crystal  symmetry  functional  mean Mn spin magnetic moment including the spin polarization it induces [Bohr magnetons]
monoclinic K₂Cu₂MnCl₆  C2/m, no. 12  r2SCAN+U+rVV10  5